MnLi2TeO6 (R-3) | PBEsol | magnetic moment 0.00 μB per atom
Cs2CuInCl6 (I4/mmm) | r²SCAN+rVV10 | formation energy -1.72 eV per atom
YLuRb2O4 (Pnnm) | HSE06 | theoretical band gap 5.25 eV
Li7Si2B (R-3m) | PBE | density 1.50 g/cm³ | energy above competing phases 144 meV/atom | cohesive energy 2.77 eV/atom | states at Fermi level 0.14 per eV per atom
Pb7S2I3Br7 (Pm) | PBE | density 5.85 g/cm³ | energy above competing phases 37 meV/atom | cohesive energy 2.88 eV/atom
Sc2BC2 (I4/mmm) | r2SCAN | density 3.50 g/cm³ | energy above competing phases -27 meV/atom | states at Fermi level 0.35 per eV per atom
Al4NiEu (Cmcm) | r2SCAN | magnetic moment 0.00 μB per atom
Ga2NaH7 (R-3c) | r2SCAN | bulk modulus 7 GPa
antiperovskite AlLu3C | r2SCAN | shear modulus 81.9 GPa | Young's modulus 191 GPa
bismuth oxide iodide (BiOI) (R-3m) | r2SCAN | electronic permittivity by r2SCAN 6.98
Pb3PF11 (P1) | LDA | density 7.09 g/cm³
FeRb3O3 (P6_3/m) | r2SCAN | largest atomic moment 3.38 μB | magnetisation 0.36 T